First-principles data

Crystal	Space group	Case	Method	DOS within ~0.2 eV of EF [states/eV per atom]	Strain-induced change in total energy [meV per atom]	Shear component of the stress tensor [GPa]	Direction-averaged Drude plasma frequency [eV]	Direction-averaged ρλ [10⁻¹⁶ Ω m²]
In2Li3	R-3m, No. 166	+3% shear strain between [1-100] and [0001]	DFT-PBE	0.217	1.009	0.597	5.380	16.98